VHfTaSe6 (R3); PBE+D3(BJ); lattice constant a: 6.101 angstrom; c lattice constant: 18.07 angstrom; density ρ: 7.560 g/cm^3; average nearest-neighbor distance ⟨dNN⟩: 2.561 angstrom; avg. interlayer spacing: 6.024 angstrom
rock-salt AlAs (Fm-3m), (001) surface, 15.8 Å film; PBEsol; work function φ: 4.73 eV
MgSiO3 (R32); rigid-ion Morse (force field); Hill-averaged shear modulus GH: 75.20 GPa; Hill-averaged Young's modulus: 202.0 GPa; elastic stiffness c11: 339.9 GPa; elastic stiffness c12: 177.6 GPa; elastic stiffness c13: 110.5 GPa; elastic stiffness c33: 457.0 GPa; vs measured: MgSiO3 (perovskite (GdFeO3 type), Pnma): shear modulus 184.2 GPa (Hill average); MgSiO3 (phase not stated): Young's modulus 90 GPa (ceramic)
Ge₃C (P6₃mc), Cᵢ× defect, 32-atom cell, Ge-rich; PBE+D3 (remark: doubtful: it includes the strain energy of another functional's geometry); E_form: 0.37 eV
SnHfO4 (Cmmm), neutral Hf vacancy, 24-atom cell; LDA (remark: doubtful: the moment doesn't fit the electron count, so bands are partly filled on this k-mesh); total spin magnetic moment of the cell: 3.759 μ_B; maximum site-projected spin moment: 0.681 μ_B
ZrSiO4 (I41/amd), (110) surface, 9.4 Å film; RPBE; ionization potential (IP): 7.58 eV
SrCd₃F₈ (Pm-3m); PET-MAD-S 1.6 (machine-learned potential); Hill-averaged shear modulus GH: 29.38 GPa; Hill-averaged Young's modulus: 80.32 GPa; ω_max(Γ) of the simulation cell: 399.5 cm⁻¹; excess enthalpy over a mechanical mixture of Fm-3m CdF₂ and Fm-3m SrF₂: 16.98 meV per atom; νH: 0.367; longitudinal wave speed cL in a polycrystal: 4.898 km/s
Zr₂CN (P4/mmm); rSCAN; density of states within about 0.4 eV of the Fermi energy: 0.242 states/eV per atom
ordered Ga₀.₅Al₀.₅P (R3m); MS2 (remark: doubtful: it includes the strain energy of another functional's geometry); E_f: -0.59 eV/atom
L12 VPt₃(111) surface, 4.5 Å film; PBE; net spin moment: 0.11 μB/atom
1T-TiSe₂; PBE+D3(BJ); density of states within about 0.2 eV of the Fermi energy: 0.312 states/eV per atom; average Fermi velocity: 4.195 10⁵ m/s
TiVC₂ (R-3m), v_C× defect, 28-atom cell; PBE; density of states within about 0.4 eV of the Fermi energy: 0.378 states/eV per atom
wurtzite-derived MgGeN₂(100) surface, 13.8 Å film; PW91 (remark: doubtful: it includes the strain energy of another functional's geometry); surface energy: 1.73 J/m^2
NaBiSeTe(11-20) surface (R3m), 6.5 Å film; HSE06; ionization potential (IP): 5.08 eV
LuF₃(11-20) surface (P-3m1), 3.9 Å film; PBEsol; ionization potential (IP): 9.73 eV
GeSiC (C2/m), Ga substituting for Si, 8.33% Ga; PBEsol; density of states within about 0.4 eV of the Fermi energy: 0.100 states/eV per atom